DFT results

orthorhombic Fe3PdB2 (iron palladium boride) in Fmm2 by DFT-PBEsol => electronic DOS in a window of about ±0.2 eV centered on the Fermi energy 0.602 states/eV per atom, spin polarization near E_F -19.07 %, largest atomic spin magnetic moment 2.183 μ_B